{"compound": "PtAl3", "space_group": "Cmcm", "system": "neutral Al vacancy (3-fold site), 32-atom cell, Al-rich", "method": "MS-B86bl", "remark": "doubtful: it includes the strain energy of another functional's geometry", "formation enthalpy [eV]": 1.6}